According to TASK on r²SCAN geometries, Al-doped wurtzite CdSe (P6₃mc) with Al on 2.78% of the Cd sites (4.9×10²⁰ cm⁻³) (periodically arranged neutral impurities, cell dimensions from r2SCAN+rVV10 for the undoped crystal, no spin-orbit interaction) (remark: the same calculation in HSE06 missed its lab check) has a calculated energy gap change of the dopant-free host with an equal number of excess electrons in a homogeneous neutralizing background of -0.040 eV, an optical band gap widening (undoped host, same electron concentration, jellium background) of 1.070 eV, an electron effective mass from the plasma frequency (undoped host in jellium, same n) of 0.339 m_0 and a bare free-carrier plasmon energy of the impurity-free host with the same number of added electrons in jellium of 1.41 eV.
At the LAK on r²SCAN geometries level, Sn-substituted BAs (F-43m, B-site dopant fraction 3.12%, dopant concentration 1.1×10²¹ cm⁻³) (periodic dopants in the neutral charge state, lattice vectors of the r2SCAN-relaxed undoped host, spin-orbit effects omitted) (remark: the same calculation in HSE06 missed its lab check) shows a calculated energy gap change of the dopant-free host with an equal number of excess electrons in a homogeneous neutralizing background of -0.009 eV, an electron effective mass from the plasma frequency (undoped host in jellium, same n) of 0.377 m_0 and a bare free-carrier plasmon energy of the impurity-free host with the same number of added electrons in jellium of 2.04 eV.
According to TASK on r²SCAN geometries, GaN (P63mc) at a doping level of 1.2×10²¹ cm⁻³ (2.78% substitution of N by Cl) (periodic dopants in the neutral charge state, lattice vectors of the r2SCAN-relaxed undoped host, spin-orbit effects omitted) (remark: the same calculation in HSE06 missed its lab check) has a calculated energy gap change of the dopant-free host with an equal number of excess electrons in a homogeneous neutralizing background of -0.090 eV, an optical band gap widening (undoped host, same electron concentration, jellium background) of 2.040 eV, an electron effective mass from the plasma frequency (undoped host in jellium, same n) of 0.573 m_0 and a bare free-carrier plasmon energy of the impurity-free host with the same number of added electrons in jellium of 2.42 eV.
According to HSE06 on r²SCAN geometries, W-substituted cubic SrTiO3 (Pm-3m) ([W] = 2.1×10²¹ cm⁻³, 12.5% of Ti sites) (periodic dopants in the neutral charge state, lattice vectors of the r2SCAN-relaxed undoped host, spin-orbit effects omitted) (remark: this method missed its lab check) has a calculated energy gap change of the dopant-free host with an equal number of excess electrons in a homogeneous neutralizing background of 0.256 eV, an electron effective mass from the plasma frequency (undoped host in jellium, same n) of 0.761 m_0 and a bare free-carrier plasmon energy of the impurity-free host with the same number of added electrons in jellium of 2.76 eV.
At the HSE06 on r²SCAN geometries level, InN (P63mc) with Sn on 6.25% of the In sites (2.0×10²¹ cm⁻³) (periodic array of neutral dopants, at the undoped r2SCAN lattice, no spin-orbit coupling) (remark: this method missed its lab check) shows a calculated energy gap change of the dopant-free host with an equal number of excess electrons in a homogeneous neutralizing background of -0.182 eV, an optical band gap widening (undoped host, same electron concentration, jellium background) of 2.281 eV, an electron effective mass from the plasma frequency (undoped host in jellium, same n) of 0.514 m_0 and a bare free-carrier plasmon energy of the impurity-free host with the same number of added electrons in jellium of 2.32 eV.
At the TASK on r²SCAN geometries level, cubic SrTiO3 (Pm-3m) with Cl/(Cl+O) = 1.23% (6.2×10²⁰ cm⁻³) (periodic dopants in the neutral charge state, lattice vectors of the r2SCAN-relaxed undoped host, spin-orbit effects omitted) (remark: the same calculation in HSE06 missed its lab check; forms that distort the whole host were lower) shows a calculated energy gap change of the dopant-free host with an equal number of excess electrons in a homogeneous neutralizing background of 0.059 eV, an electron effective mass from the plasma frequency (undoped host in jellium, same n) of 0.746 m_0 and a bare free-carrier plasmon energy of the impurity-free host with the same number of added electrons in jellium of 1.07 eV.
According to HSE06 on r²SCAN geometries, CdTe:As (F-43m, N_As = 9.0×10²⁰ cm⁻³, 6.25% of Te sites) (periodically arranged neutral impurities, cell dimensions from r2SCAN+rVV10 for the undoped crystal, no spin-orbit interaction) (remark: this method missed its lab check) has a calculated ΔE_g (undoped host, same hole density, jellium background) of 0.003 eV, an upward shift of the absorption onset energy (pristine host, same hole density, uniform neutralising background) of 0.398 eV, an optical effective mass m*_opt of the dopant-free host with as many holes and a uniform neutralizing background of 0.616 m_0 and an unscreened free-carrier plasma energy of the dopant-free host under p-type jellium doping to the same carrier concentration of 1.42 eV.
At the DFT (r2SCAN) level, Si-substituted InAlP2 (P-4m2, 6.25% of In atoms replaced, dopant density 6.8×10²⁰ cm⁻³) (non-SOC calculation, ordered alloy host at its undoped r2SCAN lattice constants, periodic neutral impurity array) (remark: the same calculation in HSE06 missed its lab check) shows a calculated energy gap change of the dopant-free host with an equal number of excess electrons in a homogeneous neutralizing background of -0.010 eV.
At the HSE06 on r²SCAN geometries level, AlAs:S (F-43m, N_S = 6.8×10²⁰ cm⁻³, 3.12% of As sites) (periodic dopants in the neutral charge state, lattice vectors of the r2SCAN-relaxed undoped host, spin-orbit effects omitted) (remark: this method missed its lab check) shows a calculated energy gap change of the dopant-free host with an equal number of excess electrons in a homogeneous neutralizing background of -0.037 eV, an electron effective mass from the plasma frequency (undoped host in jellium, same n) of 0.393 m_0 and a bare free-carrier plasmon energy of the impurity-free host with the same number of added electrons in jellium of 1.55 eV.
At the LAK on r²SCAN+rVV10 geometries level, 2H-MoS2 (P63/mmc) with V on 3.12% of the Mo sites (5.8×10²⁰ cm⁻³) (bulk layered crystal, periodic array of neutral dopants, at the undoped r2SCAN+rVV10 lattice, no spin-orbit coupling) (remark: the same calculation in HSE06 missed its lab check) shows a calculated ΔE_g (undoped host, same hole density, jellium background) of 0.003 eV, an optical effective mass m*_opt of the dopant-free host with as many holes and a uniform neutralizing background of 0.838 m_0 and an unscreened free-carrier plasma energy of the dopant-free host under p-type jellium doping to the same carrier concentration of 0.974 eV.
According to HSE06 on r²SCAN geometries, Ga_Mg-doped MgZnO2 (Pmc21) at 6.25% site fraction, 1.3×10²¹ Ga/cm³ (non-SOC calculation, ordered alloy host at its undoped r2SCAN lattice constants, periodic neutral impurity array) (remark: this method missed its lab check) has a calculated energy gap change of the dopant-free host with an equal number of excess electrons in a homogeneous neutralizing background of -0.164 eV, an optical band gap widening (undoped host, same electron concentration, jellium background) of 0.994 eV, an electron effective mass from the plasma frequency (undoped host in jellium, same n) of 0.473 m_0 and a bare free-carrier plasmon energy of the impurity-free host with the same number of added electrons in jellium of 1.96 eV.